{"formula": "HfGe₂", "sg": "Cmcm", "xc": "vdW-DF3-opt2", "DOS within ~0.4 eV of EF [states/eV per atom]": 0.298}
{"formula": "ordered Sc₀.₅In₀.₅N", "sg": "P4̄m2", "case": "superlattice period 1 + 1", "xc": "SevenNet-0 (machine-learned potential)", "heat of formation [eV per atom]": -0.8}